Crystal; Symmetry; System; Theory; Remark; Mean electron effective mass [m_e]
TlHgNO₃Cl₂; P6₃/mmc; -; PBEsol; -; 1.18
K₃Ag₂AuAs₂; C2/m; -; r2SCAN; -; 0.26
SrCu₂O₂; I4₁/amd; -; PBEsol; -; 0.30
As₂S₂Se; R3m; +1% biaxial (0001) strain at constant perpendicular cell length; rev-vdW-DF2; -; 0.18
Li₂CdGeS₃Se; Cm; -; r2SCAN; -; 0.25
Pb₃CdSnTe₅; R3m; -; SG4; -; 0.12
YClAt₂; R3m; using the LaClAt₂ cell parameters; HSE06+D3; doubtful; 0.72
Al₄NP₂As; Pm; -; r2SCAN; doubtful: the gap is so narrow that the bands may be inverted; 0.19
lithium niobite (LiNbO₂); -; -2.4% [11-20] uniaxial strain; PBEsol; -; 1.33
MgLaLuO₄; Aem2; P = 2 GPa; PBEsol; -; 1.20
Mg2Zn3S5; Imm2; -; r2SCAN; -; 0.23
trippkeite CuAs₂O₄; -; under biaxial strain of +1.5% in the (110) plane; r2SCAN+D3(BJ); doubtful; 3.67
NaMg₂AlSeS₃; Cm; under biaxial strain of -2% in the (010) plane; PBEsol; -; 0.25
Al₂Se₃S₂; Cm; +1% [010] uniaxial strain; r2SCAN; -; 0.67
Be2SSe; I-42d; -1% biaxial strain in the (100) plane; HSE06; doubtful; 0.34
Mg₂ScSbO₆; R3; -; PBEsol; -; 0.47
AtBr₂Cl; Cmc2₁; -; rVV10; doubtful: it relaxed to a cell whose proportions differ from the given one's by over 8%; 0.48
PbHg2Zn3Se6; Pmm2; -; vdW-DF-cx; -; 0.10
CdClI; C2/m; -; vdW-DF2; -; 0.27
C₃H₆O; P2₁/c; P = 6 GPa; r2SCAN+rVV10; doubtful; 2.45
C8H6I4; P-1; at 4.5 GPa; r2SCAN+D3(BJ); -; 1.85
C₁₄N₂H₆TeSe; P1; -; mTASK; doubtful; 0.41
cubic RbNiF₃; Pm-3m; -; r2SCAN; -; 2.40
ZnN₆; C2; under biaxial strain of -2% in the (001) plane; HSE06; doubtful; 1.37
YF₃; Pmmn; -; r2SCAN; -; 2.55
ilmenite-type CaSnO₃; -; under biaxial strain of -4.5% in the (0001) plane; HSE06; -; 0.39
C₂₄H₅₆BiI₉N₄; P-1; +1.5% [010] uniaxial strain; HSE06; -; 4.84
PbMg₅Se₄Te₂; P3m1; -; HSE06; -; 0.86
RaCaScPO₆; F-43m; using the RaCaScSbO₆ cell parameters; MVS; -; 1.90
LuNbO₄; I4₁/amd; -; r2SCAN; -; 1.03
C₆H₈Al₂O₄; P-1; -; TM; -; 0.82
ordered ZnGe₀.₅Si₀.₅N₂; I-42m; -; r2SCAN; -; 0.26